LAK run on In3AlSb3As (Pm, No. 6) (remark: doubtful: it includes the strain energy of another functional's geometry) finished: enthalpy of mixing ΔH_mix from the Amm2 end members In3AlSb4 and In3AlAs4 = 24.18 meV atom⁻¹